crystal	method	valence offset (film less substrate) [eV]	conduction offset (film less substrate) [eV]
orthorhombic SrH2(011)/orthorhombic LaAsTe(001), fit 3	r2SCAN+rVV10 with HSE06 band edges	-1.77	1.98